compound	space group	theory	K_0 [GPa]
ZrTa2C	No. 65	SevenNet-l3i5 (machine-learned potential)	145